First-principles data

| Crystal | Symmetry | Case | Theory | Electronic DOS in a window of about ±0.2 eV centered on the Fermi energy [states/eV per atom] |
|---|---|---|---|---|
| LiCd | Fd-3m | (110) surface, 9.2 Å film | BLYP | 0.337 |